| Formula | System | Functional | Remark | Result |
|---|---|---|---|---|
| gas-phase reaction TiEt(OMe)3 → Ti(OMe)3 + Et | - | a collision-limit estimate on ωB97M(2)//PBE0-D3(BJ) | not checked against measurements | log10 of an upper bound on the high-pressure rate constant in s⁻¹ at 200 °C -4.7; log10 of an upper bound on the high-pressure rate constant in s⁻¹ at 300 °C -0.3; log10 of an upper bound on the high-pressure rate constant in s⁻¹ at 400 °C 2.7 |
| gas-phase reaction Mn(CO)4 → Mn(CO)3 + CO | - | a collision-limit estimate on CCSD(T)//PBE0-D3(BJ) | not checked against measurements; a ground state's spin is unsure; a large T1 diagnostic; the program warned about an electronic state | log10 of an upper bound on the high-pressure rate constant in s⁻¹ at 200 °C -75.4; log10 of an upper bound on the high-pressure rate constant in s⁻¹ at 300 °C -58.9; log10 of an upper bound on the high-pressure rate constant in s⁻¹ at 400 °C -47.2 |
| gas-phase reaction Ca(OMe)2 → Ca(OMe) + OMe | - | a collision-limit estimate on ωB97M-V//PBE0-D3(BJ) | not checked against measurements | log10 of an upper bound on the high-pressure rate constant in s⁻¹ at 200 °C -27.0; log10 of an upper bound on the high-pressure rate constant in s⁻¹ at 300 °C -19.3; log10 of an upper bound on the high-pressure rate constant in s⁻¹ at 400 °C -13.9 |
| gas-phase reaction Ta(GeH3)Cl4 → TaCl4 + GeH3 | - | a collision-limit estimate on CCSD(T)//PBE0-D3(BJ) | not checked against measurements | log10 of an upper bound on the high-pressure rate constant in s⁻¹ at 200 °C -1.9; log10 of an upper bound on the high-pressure rate constant in s⁻¹ at 300 °C 1.6 |
| gas-phase reaction Ga(SiH3)Cl2 → Ga(SiH3)Cl + Cl | - | a collision-limit estimate on r²SCAN-D4//PBE0-D3(BJ) | not checked against measurements | log10 of an upper bound on the high-pressure rate constant in s⁻¹ at 200 °C -28.2; log10 of an upper bound on the high-pressure rate constant in s⁻¹ at 300 °C -20.3; log10 of an upper bound on the high-pressure rate constant in s⁻¹ at 400 °C -14.7 |
| gas-phase reaction BMe2(SiH3) → BMe2 + SiH3 | - | a collision-limit estimate on r²SCAN-D4//PBE0-D3(BJ) | not checked against measurements | log10 of an upper bound on the high-pressure rate constant in s⁻¹ at 200 °C -17.0; log10 of an upper bound on the high-pressure rate constant in s⁻¹ at 300 °C -10.8; log10 of an upper bound on the high-pressure rate constant in s⁻¹ at 400 °C -6.5 |
| the gas-phase reaction ReCp(CO)2(NCMe) → ReCp(CO)(NCMe) + CO | NCMe: acetonitrile | a collision-limit estimate on ωB97M-V//PBE0-D3(BJ) | not checked against measurements; a ground state's spin is unsure | log10 of an upper bound on the high-pressure rate constant in s⁻¹ at 400 °C -2.4 |
| gas-phase reaction Ga(CF3)Cl2 → Ga(CF3)Cl + Cl | - | a collision-limit estimate on r²SCAN-D4//PBE0-D3(BJ) | not checked against measurements | log10 of an upper bound on the high-pressure rate constant in s⁻¹ at 200 °C -27.3; log10 of an upper bound on the high-pressure rate constant in s⁻¹ at 300 °C -19.5; log10 of an upper bound on the high-pressure rate constant in s⁻¹ at 400 °C -14.1 |
| gas-phase reaction LaCp2(vinyl) → LaCp2 + vinyl | - | a collision-limit estimate on PBE0-D3(BJ) | not checked against measurements | log10 of an upper bound on the high-pressure rate constant in s⁻¹ at 200 °C -15.1; log10 of an upper bound on the high-pressure rate constant in s⁻¹ at 300 °C -9.1; log10 of an upper bound on the high-pressure rate constant in s⁻¹ at 400 °C -4.8 |
| gas-phase reaction MnCp(CO)2(CNMe) → MnCp(CO)(CNMe) + CO | CNMe: methyl isocyanide | a collision-limit estimate on PBE0-D3(BJ) | not checked against measurements | log10 of an upper bound on the high-pressure rate constant in s⁻¹ at 200 °C -1.5; log10 of an upper bound on the high-pressure rate constant in s⁻¹ at 300 °C 2.1 |
| gas-phase reaction W(CO)5(NMe3) → W(CO)5 + NMe3 | - | a collision-limit estimate on ωB97M(2)//PBE0-D3(BJ) | not checked against measurements | log10 of an upper bound on the high-pressure rate constant in s⁻¹ at 200 °C 0.6; log10 of an upper bound on the high-pressure rate constant in s⁻¹ at 300 °C 3.7; log10 of an upper bound on the high-pressure rate constant in s⁻¹ at 400 °C 5.9 |
| gas-phase reaction Ti(C5Me5)(OMe)3 → Ti(OMe)3 + C5Me5 | - | a collision-limit estimate on CCSD(T)//PBE0-D3(BJ) | not checked against measurements | log10 of an upper bound on the high-pressure rate constant in s⁻¹ at 200 °C -13.0; log10 of an upper bound on the high-pressure rate constant in s⁻¹ at 300 °C -7.1; log10 of an upper bound on the high-pressure rate constant in s⁻¹ at 400 °C -2.9 |